Relaxed structures from a DFT study of the reaction SiH2I2* → SiH2I* + I* on Si-terminated tetragonal WSi2(112) precovered with 4.8 CH3 per nm²

They can include metastable forms and reference structures, such as a clean host or a free molecule. Learned potentials proposed many of the starting structures, and made any amorphous part.

A slab (C6H18Si60W24), relaxed in rev-vdW-DF2 with the first 48 atoms held:
108
Lattice="12.8777 0 0 -3.2607 9.6582 0 0 0 27.5" pbc="T T F"
Si 3.079 3.092 6
Si 9.518 3.092 6
Si -0.154 6.311 6
Si 6.285 6.311 6
Si 3.051 9.531 6
Si 9.49 9.531 6
Si 5.51 2.3 6.67
Si 11.949 2.3 6.67
Si 2.276 5.519 6.67
Si 8.715 5.519 6.67
Si -0.957 8.739 6.67
Si 5.482 8.739 6.67
W 1.479 1.485 7.322
W 7.918 1.485 7.322
W 4.685 4.705 7.322
W 11.124 4.705 7.322
W 1.451 7.924 7.322
W 7.89 7.924 7.322
Si 3.887 0.671 7.973
Si 10.326 0.671 7.973
Si 0.654 3.89 7.973
Si 7.093 3.89 7.973
Si 3.86 7.109 7.973
Si 10.299 7.109 7.973
Si 3.085 3.098 8.643
Si 9.524 3.098 8.643
Si -0.148 6.317 8.643
Si 6.29 6.317 8.643
Si 3.057 9.537 8.643
Si 9.496 9.537 8.643
W 5.493 2.283 9.294
W 11.932 2.283 9.294
W 2.26 5.503 9.294
W 8.699 5.503 9.294
W -0.973 8.722 9.294
W 5.465 8.722 9.294
Si 1.462 1.468 9.946
Si 7.901 1.468 9.946
Si 4.668 4.688 9.946
Si 11.107 4.688 9.946
Si 1.435 7.907 9.946
Si 7.874 7.907 9.946
Si 3.893 0.676 10.616
Si 10.332 0.676 10.616
Si 0.66 3.896 10.616
Si 7.099 3.896 10.616
Si 3.866 7.115 10.616
Si 10.304 7.115 10.616
W 3.075 3.091 11.232
W 9.519 3.101 11.26
W -0.145 6.322 11.253
W 6.289 6.31 11.263
W 3.054 9.538 11.258
W 9.497 9.542 11.267
Si 5.516 2.261 11.872
Si 11.959 2.298 11.899
Si 2.271 5.489 11.906
Si 8.712 5.518 11.886
Si -0.968 8.752 11.899
Si 5.478 8.752 11.887
Si 1.503 1.511 12.739
Si 4.642 4.748 12.657
Si 7.878 1.457 12.827
Si 11.1 4.678 12.784
Si 1.426 7.898 12.779
Si 7.857 7.903 12.83
W 10.345 0.693 13.132
W 3.877 7.133 13.135
W 10.315 7.12 13.131
W 3.9 0.684 13.169
W 0.684 3.915 13.159
W 7.114 3.929 13.167
Si -0.193 6.273 13.847
Si 9.476 3.067 13.857
Si 6.23 6.301 13.875
Si 2.984 9.492 13.893
Si 9.464 9.516 13.862
Si 5.143 2.749 14.209
Si 11.89 2.443 14.53
Si 2.723 2.856 14.489
Si 2.303 5.588 14.505
Si 8.713 5.64 14.513
Si -0.875 8.691 14.526
Si 5.466 8.845 14.503
C 2.507 2.413 16.337
H 1.815 1.564 16.415
C 11.735 2.432 16.431
C 8.691 5.626 16.415
C 2.224 5.856 16.394
C -0.906 8.533 16.433
C 5.473 8.845 16.406
H 2.115 6.94 16.564
H 10.853 1.857 16.749
H -1.081 7.484 16.712
H 8.479 0.196 16.767
H 3.468 2.105 16.777
H 11.636 3.47 16.788
H 7.917 4.953 16.811
H 9.676 5.303 16.787
H 8.511 6.649 16.782
H 4.753 8.123 16.818
H 6.483 8.597 16.767
H -0.247 1.999 16.901
H 2.096 3.246 16.921
H 1.381 5.334 16.87
H 3.166 5.533 16.865
H 0.047 8.871 16.866
H -1.717 9.138 16.865
